Simulation summary

| Compound | Case | Functional | Remark | Log10 of the rate constant of crossing the barrier in s⁻¹ (from the adsorbed state, 100 °C) | Log10 of the rate constant of crossing the barrier in s⁻¹ (from the adsorbed state, 200 °C) | Log10 of the rate constant of crossing the barrier in s⁻¹ (from the adsorbed state, 300 °C) | Log10 of the rate constant of crossing the barrier in s⁻¹ (from the adsorbed state, 400 °C) |
|---|---|---|---|---|---|---|---|
| low-cristobalite SiO2(101) carrying 4.9 NH2 per 100 Å² | reaction N-H* + MgCp2 → N-Mg(C5H5)* + CpH (first ligand exchange), A_cell = 1.63 nm² | transition-state theory on HSE06-D3(BJ)//r2SCAN+rVV10 | r2SCAN+rVV10 missed its lab check on barriers; the surface is metastable, as it has a lower form | 1.6 | 4.0 | 5.6 | 6.7 |